Calculated properties

Q: What does transition-state theory on CCSD(T)//PBE0-D3(BJ) give for the gas-phase reaction SiHMe(OEt)2 → SiMe(OEt) + EtOH (remark: not checked against measurements)?
A: The log10[k∞(200 °C)/s⁻¹] is -23.3, the log10[k∞(300 °C)/s⁻¹] is -16.9 and the log10[k∞(400 °C)/s⁻¹] is -12.4.

Task: estimate the transition-state theory on ωB97M-V//PBE0-D3(BJ) result for the gas-phase reaction Cu(OEt) → Cu(OH) + C2H4 (remark: not checked against measurements).
Answer: log10[k∞(200 °C)/s⁻¹] -12.5, log10[k∞(300 °C)/s⁻¹] -8.0 and log10[k∞(400 °C)/s⁻¹] -4.8

Q: What does transition-state theory on ωB97M(2)//PBE0-D3(BJ) give for the gas-phase reaction GeCl3(OiPr) → GeHCl3 + Me2CO (remark: not checked against measurements)?
A: The log10[k∞(200 °C)/s⁻¹] is -15.7, the log10[k∞(300 °C)/s⁻¹] is -10.6 and the log10[k∞(400 °C)/s⁻¹] is -7.1.

Q: What does transition-state theory on ωB97M(2)//PBE0-D3(BJ) give for the gas-phase reaction TaHF4 → TaF3 + HF (remark: not checked against measurements; the saddle lies below the separated products)?
A: The log10[k∞(200 °C)/s⁻¹] is -16.2, the log10[k∞(300 °C)/s⁻¹] is -11.0 and the log10[k∞(400 °C)/s⁻¹] is -7.3.